Simulation summary

Crystal & Space group & System & Theory & Result \\
\hline
intermetallic Li2Tl & #63 & In_Tl, 1 out of 12 & WC & density of states within about 0.4 eV of the Fermi level 0.290 states/eV per atom \\
intermetallic Pt2Sn(100) surface & #139 & t_film = 9.8 Å & PBEsol & surface energy 1.50 J/m2 \\